Within harmonic transition-state theory on r2SCAN+rVV10//rev-vdW-DF2, the reaction Ru(C2H5)Cp(CO)2* → RuCp(CO)2* + C2H5* on Ru(10-15) precovered with 8.9 O per nm² (in-plane cell area 1.69 nm²) (remark: the same calculation in rev-vdW-DF2 missed its lab check on clean surfaces' barriers; the layer has a lower arrangement that the search missed; the program warned about an electronic state; the layer rearranges into a higher form than its reference, and a lower one may exist; the search may have missed a lower arrangement of the layer; may be too fast, as any rise to the separated fragments isn't counted) is found to have a common logarithm of the reaction probability per surface collision from the gas phase at 300 °C, layer blocking not included of 0.0.

Within harmonic transition-state theory on optB88-vdW//rev-vdW-DF2, the reaction MoH2Cp2* → MoHCp2* + H* on Mo(321) precovered with 6.6 CO per nm² (in-plane cell area 1.67 nm²) (remark: the same calculation in rev-vdW-DF2 missed its lab check on clean surfaces' barriers; may be too fast, as any rise to the separated fragments isn't counted) is found to have a common logarithm of the reaction probability per surface collision from the gas phase at 300 °C, layer blocking not included of 0.0.

Within harmonic transition-state theory on RPBE//rev-vdW-DF2, RhCl(PF3)2* dissociation into RhCl(PF3)* and PF3* on Si-precovered Rh(211) (4.5 Si/nm²) (in-plane cell area 1.78 nm²) (remark: no saddle, as the path falls straight to the products; may be too fast, as any rise to the separated fragments isn't counted; further bonds break past the saddle) is found to have a log10 of the reactive sticking coefficient at 300 °C of 0.0.

Within harmonic transition-state theory on rev-vdW-DF2, the reaction Ni(EtCp)2* → Ni(cyclo[C(CHCH3)CHCHCHCH])(EtCp)* + H* on Ni/Si-terminated NiSi(111) precovered with 3.9 CH3 per nm² (in-plane cell area 1.54 nm²) (remark: this method missed its lab check on clean surfaces' barriers; any barrier to entering the layer is left out; may be too fast, as any rise to the separated fragments isn't counted) is found to have a common logarithm of the reaction probability per surface collision from the gas phase at 300 °C, layer blocking not included of -1.2.

Within harmonic transition-state theory on rev-vdW-DF2, the reaction Si2H6* → SiH3SiH2* + H* on Si-terminated TaSi2(10-12) precovered with 7.9 CH3O per nm² (in-plane cell area 1.53 nm²) (remark: this method missed its lab check on clean surfaces' barriers; the layer has a lower arrangement that the search missed; the surface itself rearranges; counts from the reactant's rearranged layer; the top may be too high, as its layer is in a higher form than the reactant's; the search may have missed a lower arrangement of the layer; may include a further rebuilding of the surface; the barrier may be far too high, as the top wasn't joined to the reactant; any barrier to entering the layer is left out; no saddle, as the path falls straight to the products) is found to have a common logarithm of the reaction probability per surface collision from the gas phase at 300 °C, layer blocking not included of -8.3.

MoBr4* → MoBr3* + Br* on the Si-terminated tetragonal MoSi2(112) surface with 6.5 CH3/nm² preadsorbed (in-plane cell area 1.24 nm²) was studied in harmonic transition-state theory on rev-vdW-DF2 (remark: this method missed its lab check on clean surfaces' barriers; the layer has a lower arrangement that the search missed; the surface itself rearranges; the layer rearranges into a higher form than its reference, and a lower one may exist; may include a further rebuilding of the surface; may be too fast, as any rise to the separated fragments isn't counted), where its common logarithm of the reaction probability per surface collision from the gas phase at 300 °C, layer blocking not included equals -12.8.

Within harmonic transition-state theory on RPBE//rev-vdW-DF2, the reaction ScCp3* → Sc(cyclo[CCHCHCHCH])Cp2* + H* on Al/Sc-terminated Al3Sc(111) precovered with 15.3 Al per nm² (in-plane cell area 2.03 nm²) (remark: the barrier may be too high, as the path starts above the reactants' lowest state; the surface itself rearranges; a lower path, on which other bonds change too, may exist; the barrier may be too low, as DFT didn't follow the whole path; may be too fast, as any rise to the separated fragments isn't counted) is found to have a log10 of the reactive sticking coefficient at 300 °C of -15.6.

Within harmonic transition-state theory on RPBE//rev-vdW-DF2, the reaction Ir(C2H4)2(Cp)* → Ir(C2H4)(Cp)* + C2H4* on Ir(211) precovered with 1.6 (Cp) per nm² (in-plane cell area 1.82 nm²) (remark: may be too fast, as any rise to the separated fragments isn't counted) is found to have a common logarithm of the reaction probability per surface collision from the gas phase at 300 °C, layer blocking not included of -17.9.